Simulation summary

Ni at the coincidence-site interface formed by joining Mo(110) to Ru(0001), 1.05 nm² of interface per solute atom, supercell with 15:16 surface cells, rotation angle 24.7°, in-plane strains in Ru of 3% and 0.9% by PBEsol (remark: the same calculation in r2SCAN missed its lab check; an idealized interface, with no sites tried inside the Ru) → Rice-Wang ΔW_sep per solute, solute retained on the cleaved Mo surface (< 0 embrittling) 0.02 eV